## α-cristobalite SiO2(101) surface with 4.9 single silanol groups/nm², reaction La-O-H* + Sn(NMe2)4 → La-O-Sn(NMe2)3* + HNMe2 (next cycle's ligand exchange; following O-H* + LaCp3 → O-La(C5H5)2* + CpH and then O-La(C5H5)2* + H2O → O-La(C5H5)(OH)* + CpH and then O-La(C5H5)(OH)* + H2O → O-La(OH)2* + CpH; the grafted La is bonded to two O and two OH of the surface), 1.63 nm² cell
r2SCAN+rVV10 results
remark: the reference surface relaxed to a lower form; the starting fragment isn't quite the equation's; charges from the smooth valence density
Bader charge of the reacting O atom at the transition state: -1.32 e
Bader charge of the reacting H atom at the transition state: 0.59 e
Bader charge of the reacting Sn atom at the transition state: 2.05 e
Bader charge of the reacting N atom at the transition state: -1.26 e